Computed values

Al_Sn in tin telluride (space group Pnma) (site fraction 1/16) was studied in LDA (remark: doubtful: it includes the strain energy of another functional's geometry), where its substitutional energy equals 0.29 eV. Within HSE12s, Zr8C4O (space group P-4m2) is found to have a density of states within about 0.4 eV of the Fermi energy of 0.393 states/eV per atom. the Zn4Pd3Mg2 (010) surface (space group C2/m) (film 7.8 angstroms in thickness) was studied in MS-PBEl, where its work function equals 3.98 eV. Ga_Al (site 4 of 4) in Al8Mo3 (space group C2/m) (site fraction 1/24) was studied in r2SCAN+SOC (remark: doubtful: the average over energy may be far from the value at the Fermi level itself, and can even change the other way), where its density of states within about 0.4 eV of the Fermi energy equals 0.168 states/eV per atom.